Computed values

compound & symmetry & system & theory & result \\
\hline
ordered In$_{0.5}$Ga$_{0.5}$Se & No. 51 & 2D form, 1 layer thick & HSE06+D3 & computed direct band gap 2.613 eV; harmonic average of the effective mass of holes over crystal directions 2.852 m_e \\
(11$\bar{2}$0) AuNa$_{2}$Rb$_{3}$Sb$_{2}$ surface & No. 166 & slab thickness = 11.5 Å & r2SCAN+D4 & computed direct band gap 0.893 eV \\
Hg2Zn3S4Se & I-4m2 & - & r2SCAN+D3(BJ)-ATM+SOC & computed direct band gap 0.999 eV \\
(010) Zn$_{3}$HgSTe$_{3}$ surface & No. 38 & slab thickness = 8.5 Å & r2SCAN meta-GGA & computed direct band gap 0.589 eV \\
ZrHf$_{2}$Se$_{6}$ & No. 12 & 2D form, 2-layer slab & HSE06@PBE & computed direct band gap 1.488 eV \\
(11$\bar{2}$0) Sn$_{2}$Pb$_{3}$Se$_{5}$ surface & No. 166 & slab thickness = 6.4 Å & HSE12 & computed direct band gap 0.346 eV \\
(11$\bar{2}$0) BeLiAs surface & No. 186 & slab thickness = 9.6 Å & HISS & computed direct band gap 1.720 eV \\
(100) calcium tungstate surface & No. 141 & slab thickness = 11.0 Å & HISS & computed direct band gap 6.847 eV \\